DFT results

CoW3 [Fm-3m] by PBEsol → ρ 17.46 g/cc, mean nearest-neighbour (NN) spacing 2.662 angstrom, lattice parameter a 6.147 angstrom, average Co-site bond length (8 nearest neighbors) 2.662 angstrom
IrC6N6H3 [P-31m] by HSE06 → ρ 2.623 g/cc, mean nearest-neighbour (NN) spacing 1.224 angstrom, lattice parameter a 6.739 angstrom, unit cell dimension c 5.655 angstrom, average Ir-site bond length (6 nearest neighbors) 2.010 angstrom; vs lab value: a = 6.61, c = 5.86 Å (trigonal)
PtSe5SF2 [P1] by r2SCAN+rVV10 → ρ 5.546 g/cc, mean nearest-neighbour (NN) spacing 2.175 angstrom, length of lattice vector b 7.040 angstrom, unit cell dimension c 7.614 angstrom, average Pt-site bond length (2 nearest neighbors) 1.985 angstrom
CrCo2Zn3 [Cmmm] by PBEsol → ρ 8.382 g/cc, mean nearest-neighbour (NN) spacing 2.543 angstrom, lattice parameter a 3.659 angstrom, length of lattice vector b 10.74 angstrom, unit cell dimension c 3.690 angstrom, average Cr-site bond length (12 nearest neighbors) 2.586 angstrom
ordered CuTe0.5S0.5 [Cmc21] by PBEsol → ρ 6.047 g/cc, mean nearest-neighbour (NN) spacing 2.310 angstrom, lattice parameter a 4.001 angstrom, length of lattice vector b 9.926 angstrom, unit cell dimension c 7.932 angstrom, average first-shell bond length around the Cu site 2.516 angstrom
cubic NaTaO3 [Pm-3m] by HSE06 → ρ 6.839 g/cc, mean nearest-neighbour (NN) spacing 2.133 angstrom, lattice parameter a 3.940 angstrom, average Na-site bond length (12 nearest neighbors) 2.786 angstrom; vs lab value: a = 3.89 Å (E2_1 (perovskite type)); NaTaO3 (Pnma): density = 7.127 g/cm³ (single crystal)
MgHg2Zn3S6 [Cm] by PBEsol → ρ 5.203 g/cc, mean nearest-neighbour (NN) spacing 2.375 angstrom, lattice parameter a 20.68 angstrom, length of lattice vector b 3.919 angstrom, unit cell dimension c 6.410 angstrom, lattice angle β of the conventional cell 90.22 degrees
Ba2AlTaO6 [Fm-3m] by HSE06 → ρ 7.633 g/cc, mean nearest-neighbour (NN) spacing 2.145 angstrom, lattice parameter a 7.955 angstrom, average Al-site bond length (6 nearest neighbors) 1.974 angstrom
Cu2CrGeSe4 [Pmn21] by r2SCAN → ρ 5.312 g/cc, mean nearest-neighbour (NN) spacing 2.409 angstrom, lattice parameter a 8.081 angstrom, length of lattice vector b 6.634 angstrom, unit cell dimension c 6.619 angstrom, average Cr-site bond length (4 nearest neighbors) 2.527 angstrom
Cr2C [I4/mcm] by PBEsol → ρ 7.362 g/cc, mean nearest-neighbour (NN) spacing 2.109 angstrom, lattice parameter a 4.837 angstrom, unit cell dimension c 4.473 angstrom, average C-site bond length (10 nearest neighbors) 2.135 angstrom
Pd7Ge [Fm-3m], +1.2% biaxial strain in the (001) plane by r2SCAN → ρ 11.35 g/cc, mean nearest-neighbour (NN) spacing 2.751 angstrom, minimum distance from Ge to its nearest neighbors 2.751 angstrom, distance from germanium to the furthest atom in its first coordination sphere 2.794 angstrom, out-of-plane strain normal to (001) -1.940 %
SnTi3C2Se2 [P3m1] by r2SCAN → ρ 5.900 g/cc, mean nearest-neighbour (NN) spacing 2.317 angstrom, lattice parameter a 3.318 angstrom, unit cell dimension c 13.12 angstrom, average Sn-site bond length (3 nearest neighbors) 2.507 angstrom